{"compound": "antiperovskite Sr3BiN", "system": "element: Sr", "method": "r2SCAN, harmonic", "frequency of the lowest-lying optic mode at the Brillouin-zone centre calculated with r2SCAN (negative when imaginary) [cm-1]": 72, "r2SCAN maximum zone-center phonon frequency without the nonanalytic correction [cm-1]": 236, "lowest phonon frequency at cell-doubling wave vectors from r2SCAN (negative values denote imaginary modes) [cm-1]": 37, "r²SCAN minimum phonon frequency (negative if imaginary, otherwise set to 0) [cm-1]": 0, "highest lattice vibrational frequency from the r2SCAN meta-GGA [cm-1]": 407, "average phonon frequency (r2SCAN) [cm-1]": 142}